Q: What does PET-MAD-S 1.6 (machine-learned potential) give for a neutral Ta-on-Nb antisite in TaNbC in P3m1 (27-atom cell, from the pure elements)?
A: The energy of formation is -0.15 eV.

Task: estimate the MACE-MPA-0+D3(BJ) (machine-learned potential) result for a neutral O vacancy defect (next to 1 Ge and 2 Si) in tetragonal GeSiO4 in No. 113 (24-atom supercell, elemental reference states).
Answer: energy of formation 5.62 eV

Task: estimate the DFT-PBE result for the neutral H interstitial in trigonal Al3Cu2 in No. 164 (supercell of 30 atoms, under aluminum-rich conditions).
Answer: energy of formation 0.81 eV

Task: estimate the DFT-PBE result for the (101) surface of NbNiSi in P42/mmc (9.9 Å film).
Answer: surface energy γ 1.59 J m⁻²

Q: What does PBE+D3(BJ) give for Ti at the Nb position in hexagonal NbLuSe4 in No. 187 (biaxial ε∥ = -1% on (0001), doping level 1/4)?
A: The DOS near EF (about ±0.4 eV) is 0.743 states/eV per atom, the spin polarisation of the electronic states near the Fermi level is 0.47 % and the largest local magnetic moment (spin contribution) is 0.046 μ_B.

Task: estimate the DFT-PBE result for L12 NiFe3.
Answer: net spin moment 2.04 μB/atom

Task: estimate the rev-vdW-DF2 result for Ga substituting for Li in LiAl in I41/amd (under -0.75% of biaxial strain in the (001) plane, 1 in 16).
Answer: DOS near EF (about ±0.4 eV) 0.181 states/eV per atom

Task: estimate the DFT (LDA) result for a (11-20) slab of trigonal Al2GaSb3 in No. 156 (t_film = 6.6 Å) (remark: doubtful: the gap is so narrow that the bands may be crossed or inverted).
Answer: calculated minimum direct energy gap 0.375 eV

Task: estimate the PBEsol+D3(BJ) result for a (11-20) slab of rhombohedral NaCsCl2 in No. 166 (t_film = 11.1 Å) (remark: doubtful: it includes the strain energy of another functional's geometry).
Answer: surface energy γ 0.33 J m⁻²

Task: estimate the PBE+D3(BJ) result for a freestanding sheet of rhombohedral Tl2O in No. 166 (1 monolayer).
Answer: valence band maximum below the vacuum level 4.77 eV

Task: estimate the DFT-PBE result for a (100) slab of orthorhombic CaPbH4 in No. 31 (t_film = 9.0 Å) (remark: doubtful: it includes the strain energy of another functional's geometry).
Answer: surface energy γ 0.21 J m⁻²

Task: estimate the DFT-PBEsol result for a (010)-oriented film of NiHf (thickness of about 15 Å, with substitution of the outermost Hf by Zr).
Answer: average distance from each atom to its closest neighbor 2.602 Å, distance between the outermost atomic planes 12.42 Å and shortest interatomic distance between a substituted site and the remainder of the film 2.621 Å

Q: What does DFT-PBEsol give for Cd at the Bi position (site 1 of 2) in rhombohedral AlBi2ScO6 in No. 146 (25% Cd substitution)?
A: The unit-cell parameter a is 5.483 Å, the average of the 6 shortest interatomic distances from the doping site is 2.383 Å and the relative variation of the volume per atom is -2.637 %.

Task: estimate the DFT-PBE result for cubic InLa2Sr in No. 225.
Answer: cell volume per atom 35.0 A^3/atom

Q: What does DFT (LDA) give for the (010) surface of WMo in Cmmm (11.1 Å film)?
A: The work function φ is 4.90 eV.

Q: What does MACE-MPA-0 (machine-learned potential) give for a neutral In-on-Ga antisite in trigonal GaIn2Sb3 in No. 156 (24-atom supercell, elemental reference states)?
A: The energy of formation is 0.01 eV.

Q: What does PBE+D3 give for a (10-10) slab of hexagonal SnGe in No. 194 (t_film = 13.3 Å) (remark: doubtful: it includes the strain energy of another functional's geometry)?
A: The surface energy γ is 0.45 J m⁻².

Q: What does GLLB-SC give for the (010) surface of TiGeO4 in Cmmm (6.5 Å film)?
A: The calculated minimum direct energy gap is 3.826 eV.

Task: estimate the PET-OMat-S (machine-learned potential) result for a neutral Ti vacancy defect in cubic W4TiHf in No. 216 (24-atom supercell, elemental reference states).
Answer: energy of formation 4.89 eV

Task: estimate the DFT-PBE result for a (100) slab of orthorhombic ZnMgF4 in No. 65 (t_film = 16.8 Å).
Answer: EA 4.63 eV

Q: What does PET-MAD-S 1.6+D3(BJ) (machine-learned potential) give for orthorhombic Al2ZnP2I2 in No. 42?
A: The formation energy from the elements is -0.50 eV per atom.

Task: estimate the DFT-PBE result for Ge substituting for As in Mg2AgCuAs2 in P-4m2 (1 in 8).
Answer: DOS near EF (about ±0.4 eV) 0.165 states/eV per atom

Task: estimate the DFT (r2SCAN) result for monoclinic NiPt2CoSi4 in No. 6.
Answer: DOS near EF (about ±0.4 eV) 0.263 states/eV per atom

Task: estimate the GLLB-SC result for a freestanding sheet of orthorhombic ZrNBr in No. 59 (thickness of 3 layers).
Answer: calculated band gap Eg 3.52 eV